Computed values

r²SCAN predicts that the H_i–Ti_Al pair in w-AlN (charge 0, atom: N with 3 Al at 1.88 to 1.91 Å and 1 Ti at 1.98 Å, 2.0 Å from the defect) has a Bader charge of N (ground state) of -2.15 e and a change in the Bader charge of N (from the perfect crystal) of 0.25 e.
r²SCAN on r²SCAN+rVV10 geometries gives an N atom (in C16H41HfN4; bonded to H, 2 C and Hf; donating an H bond to O) of reacted Hf(NEt2)4 (turned into C16H41HfN4 (with H from the slab, on O)) on amorphous SiO2 with 4.1 OH per nm² (coverage 0.34 per nm²) (remark: one small patch, and a learned potential made the glass; the surface is metastable, as it has a lower form; other products may be lower) a Bader charge of N (ground state) of -1.18 e, a Bader charge of N (with the core hole, counting its charge) of -1.20 e and an adsorbate's gain of Bader electrons with the core hole (which overstates the charge transfer) of 0.06.
r²SCAN predicts that the O_N–Ge_Si pair in β-Si3N4 (q = -1, N site (3 × Si, 1.73 Å)) has a Bader charge of N (one atom 1.8 Å from the defect's centre) of -2.15 e, a Bader charge of N (mean over 2 atoms 1.9 Å from the defect's centre) of -2.15 e, a Bader charge of Si (one atom 2.8 Å from the defect's centre) of 3.11 e, a Bader charge of Si (one atom 2.9 Å from the defect's centre) of 3.15 e, a Bader charge of Si (mean over 3 atoms 3.0 Å from the defect's centre) of 3.12 e and a Bader charge of N (one atom 3.1 Å from the defect's centre) of -2.33 e.
r²SCAN on r²SCAN+rVV10 geometries predicts that an N atom (bonded to 2 N, and to Ti of the surface) of intact adsorbed benzotriazole on bare (100) face of TiN (at a coverage of 0.86/nm²) has a Bader charge of N (ground state) of -0.27 e, a Bader charge of N (with the core hole, counting its charge) of -0.55 e and an adsorbate's gain of Bader electrons with the core hole (which overstates the charge transfer) of 1.05.
r²SCAN predicts that the V_N–O_N pair in wurtzite GaN [P63mc] (charge 0, atom: N with 4 Ga at 1.93 to 1.97 Å, 3.2 Å from the defect) has a Bader charge of N (ground state) of -1.61 e and a change in the Bader charge of N (from the perfect crystal) of 0.00 e.
r²SCAN on r²SCAN+rVV10 geometries gives an N atom (in C10H24MoN3; bonded to C and Mo) of the adsorbed product of the step O-H* + Mo(NtBu)2(NMe2)2 → O-Mo(NtBu)2(NMe2)* + HNMe2 on hydroxylated monoclinic HfO2(-111), with 2.3 terminal OH and 2.3 bridging OH per nm² (coverage 0.76 per nm²) (remark: the product may have lower forms) a Bader charge of N (ground state) of -1.09 e, a Bader charge of N (with the core hole, counting its charge) of -1.04 e and an adsorbate's gain of Bader electrons with the core hole (which overstates the charge transfer) of 0.31.
r²SCAN on r²SCAN+rVV10 geometries gives a surface N atom (bonded to 2 H and Si; level with the surface's top heavy atom; one of 2 alike) of amorphous Si2N2O with 1.7 NH2, 3.4 OH and 3.4 NH per nm² (remark: one small patch, and a learned potential made the glass; the surface is metastable, as it has a lower form) a Bader charge of N (ground state) of -1.65 e, a Bader charge of N (with the core hole, counting its charge) of -1.43 e and a range of the initial-state N 1s shifts over the like atoms (highest less lowest) of 0.15 eV.
r²SCAN on r²SCAN+rVV10 geometries gives an N atom (in C7H12NOZr; bonded to 2 C and Zr, and to Zr of the surface) of the adsorbed product of the step O-Zr(C5H5)(NMe2)2* + H2O → O-Zr(C5H5)(NMe2)(OH)* + HNMe2 (earlier: ZrCp(NMe2)3 binds at O-H and loses NMe2 as HNMe2) on hydroxylated monoclinic ZrO2(-111), with 4.5 bridging OH per nm² (coverage 0.75 per nm²) (remark: the product may have lower forms) a Bader charge of N (ground state) of -1.31 e, a Bader charge of N (with the core hole, counting its charge) of -1.22 e and an adsorbate's gain of Bader electrons with the core hole (which overstates the charge transfer) of 0.22.